monoclinic ZrO<sub>2</sub>(-111), hydroxylated (4.5 bridging OH per nm²), tricarbonyl(trimethylenemethane)ruthenium adsorbed on a full inhibitor layer of butylphosphonic acid (bound by BuPO3H2 + OH* → PC4H10O3* + H2O; 4.5 per nm²), 1.33 nm² periodic slab model | transition-state theory on optB88-vdW//r²SCAN+rVV10 (remark: not checked against measurements; the reference layer relaxed to a lower form; with estimated vibrations) | Arrhenius activation energy of molecular desorption (250 °C) 0.68 eV | log10 of the rate constant of molecular desorption in s⁻¹ (150 °C) 9.4 | log10 of the rate constant of molecular desorption in s⁻¹ (250 °C) 11.0 | log10 of the rate constant of molecular desorption in s⁻¹ (350 °C) 12.0
the gas-phase dissociation GeCl(NMe2) → Ge(NMe2) + Cl | CCSD(T)//ωB97X-D3(BJ) (remark: not checked against measurements) | bond dissociation energy at 0 K 4.16 eV
an isolated pair of neutral Mg and Pd atoms, lowest electronic state found, head-on collision, by centre-of-mass energy | scalar-relativistic CCSD(T) (remark: not checked against measurements; less sure, as one determinant describes the pair poorly) | distance of closest approach (at 1000 eV) 0.510 Å
the aqueous cleavage of the Si-O bond of Si(CH3)2(OH)-OSiH3 (a cluster model of a low-k organosilicate) by water (helped by H3PO4), 3 further explicit waters, etchant at 1 mol/L, associative path | ωB97M-V/SMD//B3LYP-D4 (remark: this method missed its lab check; the change with temperature is unreliable) | Gibbs energy barrier at 80 °C (largest rise from the reactants or any minimum reached first) 111.6 kJ/mol | log10 of the Eyring rate per bond in s⁻¹ (80 °C, 1 mol/L of etchant) -3.6 | Gibbs energy barrier at 160 °C (largest rise from the reactants or any minimum reached first) 129.1 kJ/mol | log10 of the Eyring rate per bond in s⁻¹ (160 °C, 1 mol/L of etchant) -2.6
β-Si3N4(0001) with 6.0 NH2 and 6.0 NH per nm², reaction N-H* + N-Hf(NMe2)3* → (N)2Hf(NMe2)2* + HNMe2 (later ligand exchange; following N-H* + Hf(NMe2)4 → N-Hf(NMe2)3* + HNMe2; the grafted Hf is bonded to one NH and one NH2 of the surface), 1.50 nm² cell | transition-state theory on rev-vdW-DF2//r²SCAN+rVV10 (remark: r2SCAN+rVV10 missed its lab check on barriers; the products lie above the transition state) | log10 of the rate constant of crossing the barrier in s⁻¹ (100 °C) 5.2 | log10 of the rate constant of crossing the barrier in s⁻¹ (200 °C) 6.8 | log10 of the rate constant of crossing the barrier in s⁻¹ (300 °C) 7.8 | log10 of the rate constant of crossing the barrier in s⁻¹ (400 °C) 8.5
non-crystalline In–Ga–Zn oxide with [In]:[Ga]:[Zn] = 2:1:1, O atom (neighbours Zn at 1.91 Å (which has 3 O), Zn at 1.97 Å (4 O), In at 2.15 Å (5 O), Zn at 2.19 Å (5 O)), quenched structure 7, no defects | r²SCAN ΔSCF (remark: not checked against measurements; a learned potential made the glass) | core-level O 1s binding-energy shift (relative to its element's mean in the defect-free film) 0.19 eV
freestanding HfO<sub>2</sub> membrane with (100) faces and 8 cation layers, derived from the tetragonal P42/nmc polymorph, orientation given for a 3.6 × 3.6 × 5.2 Å bulk cell, 1×2 slab cell, adsorbate-free | PBEsol on r²SCAN+rVV10 geometries (remark: not checked against measurements) | energy of the crystal that it was cut from relative to the bulk monoclinic (P21/c) phase 134.8 meV per cation
RuAl in Pm-3m, free-standing 0.63 nm thick (110) film, 3 atomic layers, with 7.9 O atoms/nm² adsorbed in an ordered layer on the top face | RPBE on rescaled r²SCAN geometries (remark: this method missed its lab check on elements' work functions) | work function (mean of the top and bottom faces) 5.15 eV
porous organosilica glass (SiCOH) with Me/Si = 2/3 (simulation cell: Si<sub>27</sub>C<sub>18</sub>O<sub>45</sub>H<sub>54</sub>), one Xe atom, at the bottleneck of one simulation cell, centered 2.45 Å from the nearest atom of the unperturbed glass, shortest guest–host contact Xe···H 2.88 Å | transition-state theory on r²SCAN+rVV10 (remark: not checked against measurements; the glass is a bond-switching model; the top is approximate, as no saddle converged; uncertain by an order of magnitude or more; a real film may be far more permeable) | log10 of the permeability in mol/(m s Pa) (that cell's, dilute gas, 25 °C) -12.7 | log10 of the permeability in mol/(m s Pa) (that cell's, dilute gas, 200 °C) -13.0 | log10 of the permeability in mol/(m s Pa) (that cell's, dilute gas, 400 °C) -13.2
fluorine–nickel neutral-atom pair in isolation, lowest potential curve found, separated-atom asymptote set to zero | scalar-relativistic ωB97M-V (remark: not checked against measurements) | interaction energy (0.9 Å apart) 50.89 eV | interaction energy (1 Å apart) 28.46 eV | interaction energy (1.1 Å apart) 14.49 eV | interaction energy (1.2 Å apart) 6.011 eV | interaction energy (1.3 Å apart) 1.024 eV | interaction energy (1.4 Å apart) -1.807 eV
Ge, substitutional Ga atom, defects of charge -1 at 1 × 10²⁰ cm⁻³, no scattering by free electrons or holes | HSE06 (partly with r²SCAN force constants) + T-matrix and Boltzmann transport (remark: the same calculation in r2SCAN missed its lab check on dopants that give free carriers) | mean phonon-defect scattering rate from the mass change alone (0.5 THz) 1.7e-05 ns⁻¹ | mean phonon-defect scattering rate from the mass change alone (1 THz) 0.00030 ns⁻¹ | mean phonon-defect scattering rate from the mass change alone (1.5 THz) 0.0021 ns⁻¹ | mean phonon-defect scattering rate from the mass change alone (2 THz) 0.017 ns⁻¹ | mean phonon-defect scattering rate from the mass change alone (3 THz) 0.058 ns⁻¹ | mean phonon-defect scattering rate from the mass change alone (4 THz) 0.034 ns⁻¹
Si–N bond cleavage in Si(NH<sub>2</sub>)<sub>3</sub>-N(CH<sub>3</sub>)<sub>2</sub> (a cluster model of SiCN) by H<sub>3</sub>PO<sub>4</sub> in aqueous solution, with 3 extra explicit water molecules and 1 M etchant, via an associative route other than the lowest route identified | LC-ωPBE-D3(BJ)/SMD//B3LYP-D4 (remark: this method missed its lab check; ωB97M-V's Si-N barriers are far below those from measured etch rates) | Gibbs energy barrier at 25 °C (largest rise from the reactants or any minimum reached first) 47.8 kJ/mol
an isolated pair of neutral N and Cl atoms, lowest electronic state found | scalar-relativistic r²SCAN | highest occupied orbital energy (1.4 Å apart) -6.14 eV
non-crystalline In–Ga–Zn oxide with [In]:[Ga]:[Zn] = 1:1:4, Zn atom (bonded to 4 O; 3.40 Å from the defect) at an O vacancy (charge +2; the missing O was bonded to 1 In and 3 Zn; nearest metals Zn at 2.4 Å, Zn at 2.4 Å, Zn at 2.4 Å, In at 2.6 Å and Zn at 3.1 Å) | r²SCAN (remark: such values missed their lab check; a learned potential made the glass; includes a lasting rearrangement of the glass) | quadrupole coupling C_Q of ⁶⁷Zn 19.9 MHz | field-gradient asymmetry η 0.25
beryllium–iridium neutral-atom pair in isolation, lowest-energy state found, ratio of the interatomic potential to the unscreened nuclear repulsion | scalar-relativistic r²SCAN (remark: not checked against measurements; lacks spin-orbit coupling, which matters here) | screening function (0.7 Å apart) 0.0251 | screening function (0.8 Å apart) 0.0170 | screening function (0.9 Å apart) 0.0114 | screening function (1 Å apart) 0.00762 | screening function (1.1 Å apart) 0.00502 | screening function (1.2 Å apart) 0.00323
reduced-density amorphous InGaZnO<sub>4</sub> (ρ = 5.53 g cm⁻³), O atom (bonded to 2 In and 2 Ga; to 1 In and 2 Ga without the defect; 2.83 Å from the defect) at interstitial H (charge -1; as a hydroxyl; nearest metals Ga at 2.4 Å, Ga at 2.5 Å, Zn at 2.5 Å, Zn at 2.7 Å and In at 2.9 Å) | r²SCAN (remark: such values missed their lab check; a learned potential made the glass; metals trap two of the electrons, and in HSE06 such forms are almost never as stable as charge +1; includes a lasting rearrangement of the glass; the sign means little, as η is near 1) | quadrupole coupling C_Q of ¹⁷O 2.50 MHz | field-gradient asymmetry η 0.90
wurtzite GaN alloyed with Zn and Nb at 16.7% and 8.33% of the cation sites, respectively, zero pressure, one Ga<sub>36</sub>Zn<sub>8</sub>Nb<sub>4</sub>N<sub>48</sub> SQS | LDA (remark: the same calculation in r2SCAN+rVV10 missed its lab check) | optical permittivity perpendicular to c 6.39 | optical permittivity along c 6.65
gas-phase reaction Hf(OMe)3(OSiMe3) → Hf(OMe)3 + OSiMe3 | a collision-limit estimate on ωB97M-V//PBE0-D3(BJ) (remark: not checked against measurements) | log10 of an upper bound on the high-pressure rate constant in s⁻¹ (200 °C) -41.4 | log10 of an upper bound on the high-pressure rate constant in s⁻¹ (300 °C) -30.4 | log10 of an upper bound on the high-pressure rate constant in s⁻¹ (400 °C) -22.6
argon–osmium neutral-atom pair in isolation, lowest potential curve found, separated-atom asymptote set to zero | scalar-relativistic PBE0 (remark: not checked against measurements; lacks spin-orbit coupling, which matters here) | interaction energy (2.8 Å apart) 0.242 eV | interaction energy (3 Å apart) 0.148 eV | interaction energy (3.25 Å apart) 0.076 eV
the gas-phase ion-pair formation e⁻ + Ta(OMe) → Ta⁺ + OCH3⁻ + e⁻ | ωB97M-V//ωB97X-D3(BJ) (remark: not checked against measurements; an atom's spin-orbit lowering may be too small) | thermochemical threshold energy at 0 K 10.47 eV
β-ZrF4(100) with one added ZrF4 unit, ligand transfer F* + SiCl4 → Cl* + SiFCl3, which hands Cl to the added Zr atom (originally bonded to 6 F), 1.54 nm² cell | transition-state theory on r²SCAN+rVV10 (remark: this method missed its lab check on barriers) | log10 of the rate of crossing the barrier in s⁻¹ (from the gas at 1 Torr, per free site, 150 °C) -2.8 | log10 of the rate of crossing the barrier in s⁻¹ (from the gas at 1 Torr, per free site, 250 °C) -2.3 | log10 of the rate of crossing the barrier in s⁻¹ (from the gas at 1 Torr, per free site, 350 °C) -1.9 | log10 of the rate constant of crossing the barrier in s⁻¹ (from the adsorbed state, 150 °C) 3.6 | log10 of the rate constant of crossing the barrier in s⁻¹ (from the adsorbed state, 250 °C) 5.0 | log10 of the rate constant of crossing the barrier in s⁻¹ (from the adsorbed state, 350 °C) 6.0
monoclinic P21/c HfO<sub>2</sub> doped with 37.5% Sn on the cation sites, zero pressure, one Hf<sub>20</sub>Sn<sub>12</sub>O<sub>64</sub> SQS | r²SCAN+rVV10 (remark: the monoclinic phase is strongly distorted) | density 8.918 g/cm³ | effective polar phonon frequency 284 cm-1
a-Al<sub>2</sub>O<sub>3</sub> (7.2 OH/nm²), tetrakis(dimethylamido)hafnium adsorbed on a full inhibitor layer of bis(dimethylamino)dimethylsilane (bound by SiMe2(NMe2)2 + H* → SiC4H12N* + C2H7N; 1.8 per nm²), less one molecule per cell,, 1.11 nm² periodic slab, gas held at 10 Pa | transition-state theory on r²SCAN+rVV10 (remark: not checked against measurements; crowded by its periodic images; one patch of a glass that a learned potential made; the slab has a lower form; with estimated vibrations) | log10 of the equilibrium fractional coverage by the intact molecule, ignoring reactions (250 °C) -4.7
interstitial C at the asymmetric 61.9° grain boundary (1 -5 5)/(-7 -1 1) (Σ17) in fluorite CoSi2, site ranked 1 of 107 from the most stable by a learned potential, 0.99 solute atoms per nm² | PBEsol + Landauer transport (remark: the same calculation in r2SCAN missed its lab check on pure metals' clean boundaries; may depend on the cell's size; may not be converged) | specific resistance added to the clean boundary's -0.58 fΩ m² | specific resistance 2.27 fΩ m² | mean electron reflection probability (incident from the (1 -5 5) grain) 64.8 % | mean electron reflection probability (incident from the (-7 -1 1) grain) 64.5 % | Landauer conductance per area 0.2842 ×10¹⁵ S/m²
a free-standing (100) film of 6 cation layers cut from rutile (P42/mnm) TiO2, 2×2 cell, with 1 NH3 taken up on each face per 54 Å² cell | r²SCAN+rVV10 (remark: not checked against measurements) | change from the bulk in the spacing between cation layers 1 and 2 (counted from the surface, mean of both faces) -1.9 % | change from the bulk in the spacing between cation layers 2 and 3 (counted from the surface, mean of both faces) 1.9 % | change from the bulk in the spacing between cation layers 3 and 4 (counted from the surface, mean of both faces) -0.9 %
GaN, Ga-site Na, charge -1, spin 1/2, about Cs symmetry, nucleus: Na with 4 N at 2.19 to 2.26 Å, part of the defect, 2.26 Å from the atom with the most spin | DD-PBE0 on HSE06 geometries | quadrupole coupling eQVzz/h of ²³Na 5.97 MHz | net spin on the atom (in its Voronoi cell) 0.023 electrons
monoclinic Ga<sub>2</sub>O<sub>3</sub>, Ga-site Li, Ga tetrahedral site, q = -2, defect density 1e20 cm⁻³, without phonon–carrier scattering, orientation-averaged | r²SCAN + T-matrix and Boltzmann transport (remark: this method missed its lab check on dopants that give free carriers; the defect's scattering is probably a little low; the change in the bonds probably reaches beyond the atoms calculated; probably a little high, from the phonon mesh) | reduction of the lattice thermal conductivity at 300 K 12 % | added thermal resistivity at 300 K 7.4 m K/kW
one Ne atom on free-standing monolayer h-BN with a four-atom hole (one N and its three neighbours) whose 6 rim atoms each carry one H | r²SCAN+rVV10 | zero-point correction to the energy relative to the free gas (at the transition state for passing through) 0.031 eV
3C-CSi in F-43m, C-site Y | HSE06 (remark: not checked against measurements) | transition level above valence band (+3/+2) 1.09 eV | transition level below conduction band (+3/+2) 1.13 eV
initially bare wurtzite ZnO(10-10) with 4.5 O/nm² each replaced by 2 Br, removal of one surface atom as ZnBr2(g), in-plane supercell area: 1.34 nm2 | r²SCAN+rVV10 (remark: not checked against measurements; a rebuilt layer, which a real surface needn't reach; an upper bound) | removal energy (at the easiest site found, with any ligands taken from the surface) 2.41 eV
gaseous SiMe(OEt)2, name: diethoxo(methyl)silicon | ωB97M-V//ωB97X-D3(BJ) (remark: not checked against measurements) | vertical ionization energy 7.13 eV | adiabatic ionization energy 5.62 eV | vertical electron affinity 0.50 eV | adiabatic electron affinity 1.27 eV | anion vertical detachment energy 2.00 eV
gas-phase dissociative ionization e⁻ + BMe2(SMe) → BMe(SMe)⁺ + CH3 + 2 e⁻ | r²SCAN-D4//ωB97X-D3(BJ) (remark: not checked against measurements) | thermochemical threshold energy at 0 K 10.45 eV